Simulation summary

Task: estimate the PBE0-D3(BJ)//ωB97X-D3(BJ) result for gas-phase dissociative attachment (e + HNCO → NH⁻ + CO) (parent molecule: isocyanic acid) (remark: not checked against measurements).
Answer: thermodynamic energy threshold E_thr at 0 K 3.82 eV

Task: estimate the harmonic transition-state theory on optB88-vdW//rev-vdW-DF2 result for the reaction CH2C(CH)O* → CH2C(C)O* + H* on Ru(10-11) (remark: the same calculation in rev-vdW-DF2 missed its lab check on barriers).
Answer: log10 of the rate constant of the forward reaction in s⁻¹ at 200 °C 9.0, log10 of the rate constant of the forward reaction in s⁻¹ at 300 °C 9.8, log10 of the rate constant of the forward reaction in s⁻¹ at 400 °C 10.4 and log10(k_rev/s⁻¹) at 300 °C, per site at unit coverages 5.8

Task: estimate the rev-vdW-DF2//r²SCAN+rVV10 result for the reaction O-[C3H9Si]* + Hf(NO3)4 → O-Hf(NO3)3* + [C3H9Si]NO3 at a full inhibitor layer of (dimethylamino)trimethylsilane (bound by SiMe3(NMe2) + H* → SiC3H9* + C2H7N; 2.8 per nm²), less one molecule per cell, on a-SiO₂ (4.1 OH/nm²) (A = 1.45 nm² per cell) (remark: not checked against measurements; one patch of a glass that a learned potential made; the slab has a lower form).
Answer: E_TS relative to the separated reactants 1.25 eV, barrier height measured from the adsorbed state 2.02 eV, ΔE_r for forming the adsorbed products from the non-interacting reactants -0.14 eV and overall reaction energy, separated reactants to separated products -0.02 eV

Task: estimate the CCSD(T)//ωB97X-D3(BJ) result for gas-phase BBr₂I fragmenting into BBrI and atomic bromine (remark: not checked against measurements).
Answer: ΔE_diss(0 K) 4.14 eV

Task: estimate the HSE06 on r²SCAN geometries result for the nearest metal to an H on metal at an O vacancy holding one H (charge -1; with two electrons trapped on metals) in amorphous oxide with a metal composition of In:Ga:Zn = 1:1:2 (remark: such values missed their lab check; a learned potential made the glass; most sites may ionize in a larger cell; some sites include a lasting rearrangement of the glass; most sites are probably less stable than at charge +1).
Answer: absolute ⁷¹Ga C_Q (mean of 5 sites where that metal is Ga) 13.5 MHz, minimum absolute ⁷¹Ga quadrupolar coupling constant C_Q among 5 sites where that atom is Ga 3.8 MHz, absolute ⁷¹Ga C_Q (highest of 5 sites where that metal is Ga) 23.5 MHz and std. dev. (1σ) of abs(C_Q) for ⁷¹Ga over 5 sites where the atom is Ga 7.0 MHz

Q: What does RPBE//r²SCAN+rVV10 give for the reaction CH2CH(CH3)2* → H* + CH2C(CH3)2(g) (β-hydride elimination; the group's β H atom goes to the Si atom that bore the alkyl) at the two atoms of one dimer (Si-CH2CH(CH3)2 and Si-H) on otherwise H-covered Si(001)-2×1 (2.36 nm² cell) (remark: not checked against measurements)?
A: The energy of reaction including desorption of the gaseous product is 0.58 eV, the reaction energy (to the adsorbed products, before desorption) is 0.66 eV and the desorption energy E_des of the gaseous product is -0.08 eV.

Task: estimate the r²SCAN+rVV10 result for the previously adsorbate-free (110) face of rutile-structure SnO₂ in which 2 chlorine atoms take the place of each of 7.0 oxygen atoms per nm² (surface area of 1.29 nm² per cell) (remark: a rebuilt layer, which a real surface needn't reach; from a provisional projection; sensitive to the slab's thickness).
Answer: pre-modification mean ICOHP of the back bonds to O that survive, at surface Sn that becomes bonded to 2 added Cl -4.45 eV and final-state average ICOHP of the unbroken back bonds to O of surface Sn atoms having 2 added Cl neighbors -4.78 eV

Task: estimate the r²SCAN+rVV10 result for the etch step CCl4(g) → CCl3 (near the surface, with no covalent bond to it) + Cl (on 2 Hf), where the CCl3 is held as a cation (CCl4 breaking its C-Cl bond) on bare monoclinic HfO2(001) (1.06 nm² cell) (remark: the surface is metastable, as it has a lower form).
Answer: chlorine-carbon distance in the transition-state geometry, for the bond that breaks 2.72 Å and lower bound on the imaginary frequency of the transition state 93 cm^-1

Q: What does r²SCAN-D4//ωB97X-D3(BJ) give for the gas-phase dissociative electron attachment e⁻ + AlEt2Cl → AlEtCl + C2H5⁻ (remark: not checked against measurements)?
A: The thermodynamic energy threshold E_thr at 0 K is 3.39 eV.

Task: estimate the RPBE ΔSCF on r²SCAN+rVV10 geometries result for an N atom (in H3NSi3; bonded to 3 Si, and to Ir of the surface) of reacted trisilylamine (split into H3NSi3 (on Ir) and 6 × H (on Ir)) on bare Ir(111) surface (adsorbate coverage of 0.98 per nm²) (remark: its lab check passed, but had no case like this; other products may be lower).
Answer: BE(N 1s) relative to the Fermi edge with single-line experimental calibration 397.50 eV

Task: estimate the r2SCAN result for an ordered substitutional alloy with Ga occupying 1/8 of the Al sites in aluminum nitride (P6₃mc) (WZ structure, P3m1 Al₇GaN₈ cell, charge state q = 0, tension ∥ [0001], other σ_ij = 0).
Answer: interatomic distance of the most elongated Al-N neighbor pair at 12.5% strain in tension 2.127 Å, interatomic distance of the most elongated Al-N neighbor pair at 15% strain in tension 2.239 Å, interatomic distance of the most elongated Al-N neighbor pair at 16.2% strain in tension 2.297 Å and interatomic distance of the most elongated Al-N neighbor pair at 17.5% strain in tension 2.374 Å

Q: What does r2SCAN give for an interstitial In atom in Si-rich hydrogenated amorphous silicon nitride (a-SiN:H) containing 13 at.% H (charge: +1, configurational average over supercells) (remark: not checked against measurements; the glass is a bond-switching model; an electronic state is unsure; a lower path may be missing)?
A: The E_m (10 Å, from lowest-energy site) is 3.31 eV.

Task: estimate the r2SCAN result for H hopping between interstitial positions in iridium oxide (P4₂/mnm) (highest-energy TS for 3D migration, H neighbors: 1 O).
Answer: minimum H-O distance 1.03 Å, distance between the H atom and the closest O site of the perfect lattice 1.00 Å and H jump distance 2.53 Å

Task: estimate the BEEF-vdW on rescaled rev-vdW-DF2 geometries result for P in place of one Ti atom 0.6 Å below the Si/Ti-terminated C54-TiSi2(131) surface (axes a < b < c, P relaxes off the site) (remark: the same calculation in rev-vdW-DF2 missed its lab check on pure metals; run without spin, though it may be magnetic; metastable, as the impurity lies lower away from the site).
Answer: ΔE_sub (P from PH₃(g) − 3/2 H₂(g), Ti to Ti(s)) 2.05 eV and solute segregation energy (zero at the corresponding site 4.6 Å deep, negative where this site is more stable) -1.56 eV

Q: What does PBEsol (partly with r²SCAN force constants) + T-matrix and Boltzmann transport give for Ti at the Ga position (TiGa) in indium gallium zinc oxide (R3m) (modeled as ordered, net charge +1 per defect, ignoring phonon scattering by free carriers, mean over all directions) (remark: the same calculation in r2SCAN missed its lab check on dopants that give free carriers; the defect's scattering is probably a little low; the real, disordered material conducts heat much less well)?
A: The defect density required to reduce the lattice thermal conductivity by 10% at room temperature is 4e+20 cm⁻³.

Q: What does PBEsol give for w-Al₀.₇₅Sc₀.₂₅N:La with La at 8.33% of cation sites (no applied stress, one SQS realization with cell contents Al₃₂Sc₁₂La₄N₄₈, uniformly poled (one domain)) (remark: not checked against measurements)?
A: The elastic stiffness coefficient c11 (Voigt notation) is 255 GPa, the elastic stiffness coefficient c12 (Voigt notation) is 138 GPa, the elastic stiffness coefficient c13 (Voigt notation) is 117 GPa, the elastic stiffness coefficient c33 (Voigt notation) is 211 GPa and the elastic stiffness coefficient c44 (Voigt notation) is 77 GPa.

Task: estimate the rev-vdW-DF2 result for AlClI2 adsorbed on Al-terminated Al3Ta(110) (remark: this method missed its lab check on binding energies).
Answer: harmonic-oscillator adsorption free energy at 10 Pa, 200 °C -1.19 eV, harmonic-oscillator adsorption free energy at 10 Pa, 300 °C -0.92 eV and harmonic-oscillator adsorption free energy at 10 Pa, 400 °C -0.65 eV

Q: What does PBEsol give for anatase TiO2 with 2 Y for Ti and 1 O vacancy in 12 formula units (lowest arrangement found, stress-free, space group P1) (remark: not checked against measurements)?
A: The min. optical phonon freq. at Γ (35 atoms/cell, no NAC) is 70 cm^-1 and the Gamma-point frequency of the top optical branch (35-atom cell, nonanalytic term omitted) is 855 cm^-1.

Task: estimate the r2SCAN result for Ta at the Si position (TaSi) in 4H-silicon carbide (at the k site of Si, total magnetic moment 1 μ_B for q = 0 and 2 μ_B for q = -1) (remark: one charge would lose its carrier to a band; this method missed its lab check).
Answer: (1-/0) acceptor level above the valence band 2.71 eV and (1-/0) acceptor level below the conduction band -0.11 eV

Task: estimate the PW6B95-D3(BJ)//ωB97X-D3(BJ) result for the gas-phase silylation SiH3I + SiH4 → Si2H6 + HI (remark: not checked against measurements).
Answer: enthalpy change from reactants to products at 298 K 75.7 kJ/mol

Task: estimate the RPBE//r²SCAN+rVV10 result for the reaction AsH3(g) → AsH2* + H* (dissociative adsorption; AsH2 goes to the Si atom and H to the Ge atom) at two neighbouring rebonded atoms at a step's foot (bare Si and bare Ge) on otherwise H-covered Si(001)-2×1 with rebonded SB steps (4.73 nm² cell) (remark: r2SCAN+rVV10 missed its lab check on barriers).
Answer: ΔE‡ (from the adsorbed state) 0.11 eV, E_TS relative to separated reactants -0.44 eV and barrier for the reverse reaction 1.47 eV

Q: What does rev-vdW-DF2//r²SCAN+rVV10 give for the reaction HF(g) → HF(surface, split or whole) on surface formed by adsorbing HF on bare InP(110) at an areal density of 8.2 nm⁻² (surface area of 1.47 nm² per cell) (remark: r2SCAN+rVV10 missed its lab check on metals; a rebuilt layer, which a real surface needn't reach)?
A: The integral reaction energy at this coverage, averaged from zero coverage is -0.84 eV and the mean reaction energy between 6.1 nm⁻² and this coverage is -0.67 eV.

Task: estimate the collision-limit rate theory on PBE0-D3(BJ)//ωB97X-D3(BJ) result for the gas-phase oxidative addition CoCp(CO) + SiH4 → CoH(SiH3)Cp(CO) (remark: the same calculation in ωB97M-V missed its lab check on rates; no saddle was found, and the real rate may be far lower; needs a change of spin, so may be far slower; may be far slower at low pressure).
Answer: log₁₀ k_∞ at 100 °C (upper limit, singlet PES, k_∞ in cm³ molec⁻¹ s⁻¹) -9.4, log₁₀ k_∞ at 200 °C (upper limit, singlet PES, k_∞ in cm³ molec⁻¹ s⁻¹) -9.3, log₁₀ k_∞ at 300 °C (upper limit, singlet PES, k_∞ in cm³ molec⁻¹ s⁻¹) -9.3 and log₁₀ k_∞ at 400 °C (upper limit, singlet PES, k_∞ in cm³ molec⁻¹ s⁻¹) -9.5

Task: estimate the r2SCAN result for a Zn atom (bonded to 4 O; 2.65 Å from the defect) at an O vacancy holding one H (charge +1; as H on metal; the missing O was bonded to 1 Ga and 3 Zn; nearest metals Zn at 1.7 Å, Zn at 1.8 Å, Zn at 2.6 Å, Ga at 3.2 Å and Ga at 3.2 Å) in gallium zinc oxide (amorphous, 1 Ga per 1 Zn) (remark: not checked against measurements; a learned potential made the glass; includes a lasting rearrangement of the glass; without the cell's charged background, about 0.2 eV higher per unit of positive charge; with the core hole its sign may differ).
Answer: initial-state ΔBE(Zn 1s) vs. the Zn mean in the defect-free film 1.21 eV and initial-state ΔBE(Zn 1s) vs. the same atom without the defect 0.83 eV